Computed values

r²SCAN with semicore states gives an O atom (bonded to 2 Ga and 1 Zn at 1.83 to 1.94 Å) in amorphous InGaZnO4 of low density (4.75 g/cm³) (defect-free, quenched sample 3) (remark: such values missed their lab check; a learned potential made the glass) a NQCC C_Q for ¹⁷O of 4.56 MHz.

HSE06-D3(BJ)//r²SCAN+rVV10 predicts that tetrakis(dimethylamido)hafnium adsorbed on a full inhibitor layer of dichlorodimethylsilane (bound by SiMe2Cl2 + H* → SiC2H6Cl* + HCl; 2.6 per nm²), less one molecule per cell, on amorphous Si3N4 with 4.3 NH2 and 4.3 NH per nm² (1.16 nm² cell) (remark: not checked against measurements; one patch of a glass that a learned potential made; the slab has a lower form) has an adsorption energy for molecular (undissociated) adsorption, negative if favorable of -0.97 eV.

LC-ωPBE-D3(BJ)/SMD//B3LYP-D4 with no outer waters gives the aqueous conversion of [Hf(C2H4NO2)(OH)4]⁻ (distorted octahedral, singlet, ligand bound by 1 amine N and 1 carboxyl O) to [Hf(C2H4NO2)(OH)4(H2O)]⁻ (pentagonal bipyramidal, singlet, ligand bound by 1 amine N and 1 carboxyl O) (balanced by liquid water; ligand, in any protonation state: glycinate) (remark: not checked against measurements) a standard Gibbs free energy change at 25 °C of 31.9 kJ mol⁻¹.

r²SCAN+rVV10 predicts that hexafluorobutadiene adsorbed on bare NiAl(110) (coverage 1.08 per nm², reacted: split into 2 × F (on Al) and C4F4 (on Al and Ni), 2 C-F bonds opened) (remark: this method missed its lab check; other products may be lower) has a reactive adsorption energy from the gas (negative if exothermic) of -4.15 eV.

r²SCAN+rVV10 gives the reaction O-Hf(C5H5)(NMe2)2* + iPrOH → O-Hf(C5H5)(NMe2)(OiPr)* + HNMe2 (co-reactant's ligand exchange; following O-H* + HfCp(NMe2)3 → O-Hf(C5H5)(NMe2)2* + HNMe2; the grafted Hf is bonded to one O of the surface) on α-cristobalite SiO2(101) with 4.9 single Si-OH groups per nm² (surface cell area 1.63 nm²) (remark: other bonds change too) a change in zero-point energy from the separated reactants to the separated products of -0.02 eV.

r²SCAN + SOC + Boltzmann transport with a constant relaxation time gives MgZn2-type KAu2 (crystal structure from r2SCAN) (remark: the same calculation in r2SCAN missed its lab check on Hall coefficients for a constant mean free path) a weak-field ordinary Hall coefficient at 295 K with the magnetic field along the a axis of -0.799 ×10⁻¹⁰ m³/C, a R_H (ordinary, B → 0, B ∥ c, T = 295 K, negative if electron-like) of -3.21 ×10⁻¹⁰ m³/C and an ordinary R_H at 295 K (low-field limit, directional average, negative if electron-like) of -1.60 ×10⁻¹⁰ m³/C.

PBEsol on r²SCAN geometries gives Al substituting for Ti in amorphous Ti38B25N37 (unweighted average over sites) (remark: not checked against measurements; a learned potential made the glass; sites were chosen for an easy hop of the host's atom) an E_b(solute–V_Ti), neighbouring pair, positive for attraction of 0.17 eV, a vacancy exchange barrier with a neighboring Ti vacancy of 0.83 eV and a vacancy-hop activation energy relative to Ti self-diffusion (migration barrier difference minus binding energy) of -0.82 eV.

HSE06-D3(BJ)//r²SCAN+rVV10 gives the reaction AsH2* + H* → AsH* + H2(g) (elimination from an adsorbed fragment; the group's H leaves with the other site's H) at the two atoms of one dimer (Ge-AsH2 and Ge-H) on otherwise H-covered Si(001)-2×1 (2.36 nm² cell) (remark: not checked against measurements; a spin crossing wasn't calculated) an E_act of 1.86 eV and an overall activation energy, largest rise from any state to a later one, with desorption included of 1.86 eV.

transition-state theory on r²SCAN+rVV10 gives MoCl5 adsorbed on a full inhibitor layer of (dimethylamino)trimethylsilane (bound by SiMe3(NMe2) + H* → SiC3H9* + C2H7N; 3.9 per nm²) on amorphous Ta2O5 with 4.7×10¹⁴ OH/cm² (1.27 nm² supercell, gas pressure 10 Pa) (remark: not checked against measurements; one patch of a glass that a learned potential made; the slab has a lower form; with estimated vibrations) a base-10 logarithm of the equilibrium fractional coverage of the intact adsorbate at 400 °C, without reactions of -9.6.

ωB97X-D3(BJ) predicts that gaseous MoBr (name: molybdenum monobromide) has a R_Mo–Br of 2.433 Å.

a collision-limit estimate on r²SCAN-D4//PBE0-D3(BJ) predicts that the gas-phase reaction Hf(SiMe3)4 → Hf(SiMe3)3 + SiMe3 (remark: not checked against measurements) has an upper bound on log10(k∞/s⁻¹) at 200 °C of -6.6, an upper bound on log10(k∞/s⁻¹) at 300 °C of -1.9 and an upper bound on log10(k∞/s⁻¹) at 400 °C of 1.4.

r²SCAN gives an In atom (neighbours O at 2.07, 2.14, 2.19, 2.23, 2.25 and 2.51 Å; nearest metal Ga at 2.98 Å; 4.07 Å from the defect) at an O vacancy (charge +1; the missing O was bonded to 1 In and 2 Ga; nearest metals Ga at 1.7 Å, Ga at 2.0 Å, In at 2.3 Å, In at 3.5 Å and In at 3.5 Å) in a-InGaO (In:Ga = 1:1) (remark: not checked against measurements; a learned potential made the glass; this method's Ga and In couplings were 30 to 70% too small in two measured radicals; the isotropic part lacks core polarization; this form is never the stable one in HSE06) an isotropic hyperfine interaction with the indium-115 nucleus of 122 MHz, a ¹¹⁵In A-tensor principal value (smallest by absolute value) of 119 MHz, a ¹¹⁵In hyperfine coupling tensor principal component (intermediate in magnitude) of 119 MHz and a ¹¹⁵In hyperfine coupling tensor principal component (largest in magnitude) of 129 MHz.